Formula & Space group & Case & Theory & Remark & Isotropic ⁹¹Zr HFCC [MHz] \\
\hline
monoclinic ZrO$_2$ & P2$_1$/c & Y–La complex (YZr–LaZr), charge -1, spin 1/2, about C1 symmetry, nucleus: Zr with 7 O at 2.04 to 2.34 Å, 4.02 Å from the atom with the most spin & r²SCAN on HSE06 geometries & this charge is never the stable one; the isotropic part is numerically unsure by about 3 MHz; the isotropic part lacks core polarization; in a test radical the isotropic part was over 25% off the all-electron value & -6.58 \\